First-principles data

- polar orthorhombic zirconia: SCAN (remark: doubtful: it includes the strain energy of another functional's geometry) E − E(P21/c) 15.29 meV per atom